Simulation summary

We ran GFN1-xTB (tight binding) on SbAl7P2As6 (space group Pm) and found that its mean atomic volume is 21.3 Å3/atom.